First-principles data

Within r²SCAN, of the electrons alone, at long wavelengths, titanium trisulphide [#11] is found to have a refractive index of 3.020 and a birefringence of 1.119.